First-principles data

Calculations on the C_i–H_i center in diamond (carbon) (charge -1, Cs symmetry, local vibrational mode: the highest of 7 found about its light atoms, mainly a stretch of C-H) with PBEsol at r2SCAN's lattice yield an ω_harm of 3649 cm^-1.